Calculated properties

Task: estimate the transition-state theory on optB88-vdW//r²SCAN+rVV10 (no better than guessing on published processes) result for the initial uptake of RuO4 after the inhibitor 1,3-dimethylimidazol-2-ylidene (100 Pa; a full layer wherever it stays) on clean TiN(100) versus amorphous SiO2 with a surface OH density of 4.1 per nm² (precursor pressure of 10 Pa) (remark: r2SCAN+rVV10 missed its lab check on sticking probabilities; first steps on ideal surfaces, not a film's selectivity; one patch of a glass that a learned potential made; the slab has a lower form; this approach missed its lab check on selectivity; uptake on SiO2 may be too high; uptake on TiN(100) is rough).
Answer: log₁₀ of the uptake-rate ratio of TiN(100) to SiO2 at 150 °C 9.3, log₁₀ of the uptake-rate ratio of TiN(100) to SiO2 at 250 °C 8.2 and log₁₀ of the uptake-rate ratio of TiN(100) to SiO2 at 350 °C 7.5